Computed values

CsPbTlBr6(11-20) surface (P312), 15.1 Å film; PBEsol+D3(BJ); IP: 6.56 eV
Cs2CdGeTe4(100) surface (I-42m), 13.5 Å film; HSE06; IP: 5.61 eV
Ga4N3P, (11-20)-oriented film, about 8 Å thick (on the ordered crystal's own axes); PBEsol; IP: 4.87 eV
BeCuGaSe3(010) surface (Cm), 3.8 Å film; r2SCAN; IP: 5.43 eV
ordered MoS1.5Te0.5 (Pmc21), two-dimensional (2D) nanosheet, 3 layers; LDA (remark: doubtful); IP: 6.10 eV
BaSrNCl(11-20) surface (R3m), 15.7 Å film; r2SCAN+D4+SOC; IP: 2.36 eV
NaAlF4(110) surface (Cmcm), 7.1 Å film; r2SCAN; IP: 8.62 eV
KLi2F3(100) surface (I4/mmm), 3.8 Å film; PBEsol; IP: 7.15 eV
alpha-Zr2N2S(11-20) surface, 5.4 Å film; WC; IP: 3.90 eV
ordered InP0.25As0.75(010) surface (Cm), 10.7 Å film; rMS-RPBEl; IP: 4.86 eV
In3AsS3(010) surface (Cm), 10.1 Å film; r2SCAN+rVV10; IP: 5.85 eV
MoTe2, Cr_Mo defect in a sheet, 1 in 12; rev-vdW-DF2; IP: 4.96 eV